{"compound": "strontium magnesium chromium nitride (Sr2MgCrN4)", "space_group": "Pmmn", "method": "HSE", "calculated band-gap energy [eV]": 1.97}